Computed values

formula, symmetry, case, functional, remark, highest zone-center phonon frequency [cm-1]
trigonal Ba2H3Br, P-3m1, using the Ba2H3I cell parameters, r²SCAN, without LO-TO splitting, 861
trigonal AlGa3In2Sb6, P3m1, -, PBEsol, without LO-TO splitting, 311
trigonal PbMgSe2, P-3m1, -, PET-OMAD-S (machine-learned potential), without LO-TO splitting, 242
V2WMo, Fm-3m, at 1.5 GPa, r²SCAN, without LO-TO splitting, 296
triclinic Zr2TiSe3S3, P1, -, MACE-MPA-0+D3(BJ) (machine-learned potential), without LO-TO splitting, 313
MgZn3Se2Te2, P3m1, at 6 GPa, PBEsol+U+D3(BJ)+SOC, without LO-TO splitting, 364
rhombohedral Ga2Cd2O5, R3m, -, r²SCAN, without LO-TO splitting, 595
cubic Pd7Sr, Fm-3m, -, SevenNet-l3i5 (machine-learned potential), without LO-TO splitting, 194
tetragonal Ru3NbTaZr, P4mm, -, PBEsol, without LO-TO splitting, 219
cubic Ni2La, Fd-3m, using the LaRh2 cell parameters, HSE06, "doubtful: the cells may be in different spin or electronic states, so their differences needn't come from the stated change; without LO-TO splitting", 172
cubic SnCaNaK, F-43m, -, PET-MAD-S 1.6 (machine-learned potential), without LO-TO splitting, 157
monoclinic NbTaZr2O8F2, P2, under biaxial strain of +0.75% in the (001) plane, PBEsol, without LO-TO splitting, 894